First-principles data

* Ti2CN [I41/amd], Be on N's site, an ordered alloy: RPBE on r2SCAN geometries (remark: not checked against measurements) solution energy (against bulk Be and N2) 4.33 eV
* SiO₂/Si(001) stack, Si atom (bonded to 1 H at 1.50 Å, 1 O at 1.73 Å and 3 Si at 2.35 to 2.53 Å; bonded to the added H; 0.6 Å into the Si from the interface) at a regular Si-Si bond with added H (charge -1; 0.3 Å into the amorphous SiO2 from the interface) in a stack: HSE06 (remark: one small model of the interface; the passivant doesn't stay bonded at the defect) intrinsic-atomic-orbital (IAO) charge of Si (ground state) 0.49 e